Calculated properties

Crystal  Space group  System  Functional  Remark  Result
Ga3AlN2SbP  Cm, no. 8  SL with (m, n) = (1, 1)  DFT (PBEsol)  -  density of states within about 0.4 eV of the Fermi level 0.194 states/eV per atom
BiSbSe2Te  -  isolated sheet, 2L, θ = 180°, Se atop Se  PBEsol+D3(BJ)  -  binding energy of the two layers 0.372 J/m²
AlBNP  P-6m2, no. 187  -  r2SCANh  -  theoretical band gap 0.64 eV
platinum palladium germanide Pt3PdGe4  Pm, no. 6  -  DFT (PBE)  doubtful: it includes the strain energy of another functional's geometry  energy of formation -0.47 eV/atom
Nb-W-Mo compound NbWMo6  Pmmm, no. 47  SL with (m, n) = (1, 1)  r2SCAN meta-GGA  -  density of states within about 0.4 eV of the Fermi level 0.491 states/eV per atom
zirconium titanium vanadium silicide ZrTi2VSi4  Pmmm, no. 47  -  DFT (PBEsol)  -  volume 14.6 Å³/atom
ordered Zr0.5Ti0.5Si0.5Ge0.5  P21, no. 4  SL with (m, n) = (2, 2)  PW91  -  energy of formation -0.74 eV/atom
ordered In0.5Ga0.5Se0.5Te0.5  -  isolated sheet  PBE+D3(BJ)  doubtful  ionization energy 5.87 eV
ordered In0.5Ga0.5Sb0.75P0.25  P-42m, no. 111  SL with (m, n) = (2, 2)  DFT-LDA  -  density of states within about 0.4 eV of the Fermi level 0.056 states/eV per atom
Mn-Fe-Ni compound MnFe2Ni  Pmmm, no. 47  -  SevenNet-0 (machine-learned potential)  -  shear modulus (Hill average) 54.78 GPa; Young's modulus (Hill average) 146.4 GPa; highest zone-centre vibration of the computed cell 267.2 cm⁻¹
magnesium vanadium arsenide MgVAs2  P63/mmc, no. 194  -  revPBE  -  theoretical band gap 0.00 eV
barium phosphide BaP2  P6/mmm, no. 191  -  SCAN  -  density of states within about 0.4 eV of the Fermi level 0.417 states/eV per atom